First-principles data

1. Ba3 Bi4 O12 in Pmm2: r2SCAN net moment 0.00 μB/atom
2. Al3 Ge1 Ni5 Zn1 in R3m, spin-orbit: if heavy: r2SCAN resistivity at 300 K of a square wire 8 nm wide in r2SCAN, with any correction for spin-orbit coupling 18.8 μΩ cm
3. ordered Mg0.75Hg0.25S2 in R-3: r2SCAN+rVV10 theoretical band gap 1.75 eV
4. wurtzite beryllium telluride, temperature: 900, bands: hse06, carriers: electrons, doping: 19: r2SCAN's bands fitted to HSE06's (with spin-orbit coupling) band gap of the bands used, in HSE06 with spin-orbit coupling 2.60 eV